DFT results

Rb4Sr(O2)3 in P3, no. 143 by r²SCAN -> density ρ 4.21 g/cm³, cohesive energy per atom 3.28 eV atom⁻¹
SnVF6 in R-3 by r²SCAN+U -> density ρ 4.28 g/cm³
UGa2 in P6/mmm, no. 191 by r²SCAN -> density ρ 9.82 g/cm³, cohesive energy per atom 4.10 eV atom⁻¹, density of states at the Fermi level 0.637 per eV per atom [measured: density 10.3 g/cm³ (AlB2 type, 298 K, X-ray density, X-ray diffraction)]
Li4Zr2Br9Cl3 in P1, no. 1 by r²SCAN -> density ρ 3.50 g/cm³, E_hull (compound itself excluded from the hull) 7 meV/atom, cohesive energy per atom 3.65 eV atom⁻¹
thallium vanadium sulfide (Tl3VS4) in I-43m, no. 217 by r²SCAN -> density ρ 6.02 g/cm³, E_hull (compound itself excluded from the hull) -90 meV/atom, cohesive energy per atom 3.58 eV atom⁻¹ [measured: density 6.24 g/cm³ (cubic)]
Zr4IrBi2 in I4/mcm, no. 140 by r²SCAN -> density ρ 9.61 g/cm³, E_hull (compound itself excluded from the hull) -22 meV/atom, cohesive energy per atom 5.56 eV atom⁻¹, density of states at the Fermi level 0.41 per eV per atom
RbK5S3 in I-4m2, no. 119 by r²SCAN+rVV10 -> density ρ 2.04 g/cm³, E_hull (compound itself excluded from the hull) 12 meV/atom, cohesive energy per atom 2.89 eV atom⁻¹
KNiO2 in Pna21, no. 33 by r²SCAN+U -> density ρ 3.57 g/cm³
Sc2OsGa in P4/mmm, no. 123 by r²SCAN -> density ρ 8.27 g/cm³, cohesive energy per atom 5.40 eV atom⁻¹, density of states at the Fermi level 0.334 per eV per atom
Mn6Ir2N in P4/mmm, no. 123 by PBE -> density ρ 11.31 g/cm³, E_hull (compound itself excluded from the hull) 6 meV/atom, cohesive energy per atom 5.06 eV atom⁻¹, density of states at the Fermi level 0.57 per eV per atom
LuTh2Te7 in P21/m, no. 11 by r²SCAN+rVV10 -> density ρ 7.85 g/cm³, E_hull (compound itself excluded from the hull) 15 meV/atom, cohesive energy per atom 4.77 eV atom⁻¹, density of states at the Fermi level 0.13 per eV per atom
Th3PaO8 in R-3m, no. 166 by r²SCAN -> density ρ 10.10 g/cm³, E_hull (compound itself excluded from the hull) 9 meV/atom, cohesive energy per atom 8.00 eV atom⁻¹
K2Ba2V3F12 in P3 by r²SCAN+rVV10 -> density ρ 4.47 g/cm³, cohesive energy per atom 5.10 eV atom⁻¹
LiAl(PO4)(OH) in P-1 by r²SCAN+rVV10 -> density ρ 3.05 g/cm³, E_hull (compound itself excluded from the hull) -27 meV/atom, cohesive energy per atom 5.43 eV atom⁻¹ [measured: density 3 g/cm³ (montebrasite, calculated from X-ray cell)]
Ti2Co4CdSn in R-3m by r²SCAN -> density ρ 8.39 g/cm³, E_hull (compound itself excluded from the hull) 83 meV/atom, cohesive energy per atom 4.29 eV atom⁻¹, density of states at the Fermi level 0.35 per eV per atom
U3Ir4Ge4 in Immm, no. 71 by r²SCAN -> density ρ 14.08 g/cm³, E_hull (compound itself excluded from the hull) 30 meV/atom, cohesive energy per atom 6.17 eV atom⁻¹, density of states at the Fermi level 0.53 per eV per atom
KAg2FeV2O8 in P-3, no. 147 by r²SCAN -> density ρ 4.77 g/cm³, E_hull (compound itself excluded from the hull) -1 meV/atom, cohesive energy per atom 5.00 eV atom⁻¹
EuAu2Al2 in I4/mmm, no. 139 by r²SCAN -> density ρ 9.50 g/cm³, E_hull (compound itself excluded from the hull) 89 meV/atom, cohesive energy per atom 3.89 eV atom⁻¹, density of states at the Fermi level 0.63 per eV per atom
KLi4I5 in I-4 by r²SCAN -> density ρ 3.13 g/cm³, E_hull (compound itself excluded from the hull) 38 meV/atom, cohesive energy per atom 2.76 eV atom⁻¹
PrSF in P4/nmm by r²SCAN -> density ρ 5.76 g/cm³, E_hull (compound itself excluded from the hull) -57 meV/atom [measured: density 5.9 g/cm³ (tetragonal PbFCl type, X-ray density)]
CoFeVO5 in C2/m, no. 12 by r²SCAN+U -> density ρ 3.94 g/cm³, E_hull (compound itself excluded from the hull) 37 meV/atom
LaZnPO in P4/nmm, no. 129 by r²SCAN+rVV10 -> density ρ 5.84 g/cm³, E_hull (compound itself excluded from the hull) -113 meV/atom, cohesive energy per atom 5.19 eV atom⁻¹
Cs3Fe2W9O30 in P1, no. 1 by r²SCAN+U -> density ρ 6.52 g/cm³, E_hull (compound itself excluded from the hull) 53 meV/atom
YB3C3 in R-3c, no. 167 by r²SCAN -> density ρ 3.27 g/cm³, E_hull (compound itself excluded from the hull) 87 meV/atom, cohesive energy per atom 6.85 eV atom⁻¹, density of states at the Fermi level 0.08 per eV per atom
CaMnTi2O6 in P42mc, no. 105 by r²SCAN+U -> density ρ 4.41 g/cm³, E_hull (compound itself excluded from the hull) 14 meV/atom
NaLuPd6O8 in Pm-3 by r²SCAN -> density ρ 8.46 g/cm³, E_hull (compound itself excluded from the hull) -20 meV/atom, cohesive energy per atom 4.55 eV atom⁻¹, density of states at the Fermi level 0.14 per eV per atom
Gd4Ir7Si6 in Im-3m, no. 229 by PBE -> density ρ 12.31 g/cm³, E_hull (compound itself excluded from the hull) 72 meV/atom, cohesive energy per atom 6.47 eV atom⁻¹, density of states at the Fermi level 0.48 per eV per atom
TlFeCl3F in Amm2, no. 38 by r²SCAN+U+rVV10 -> density ρ 4.40 g/cm³, E_hull (compound itself excluded from the hull) 51 meV/atom
Cs2KAg2Cl5 in Immm, no. 71 by r²SCAN -> density ρ 3.57 g/cm³, E_hull (compound itself excluded from the hull) 25 meV/atom, cohesive energy per atom 3.04 eV atom⁻¹
LiAgVO4 in Imma, no. 74 by r²SCAN+U -> density ρ 4.74 g/cm³, E_hull (compound itself excluded from the hull) 68 meV/atom
LiSr2MnN4 in Cmc21, no. 36 by r²SCAN -> density ρ 4.40 g/cm³, E_hull (compound itself excluded from the hull) 72 meV/atom, cohesive energy per atom 4.18 eV atom⁻¹
CaLa2MgAl2 in Cmmm by r²SCAN -> density ρ 3.87 g/cm³, cohesive energy per atom 3.40 eV atom⁻¹, density of states at the Fermi level 0.98 per eV per atom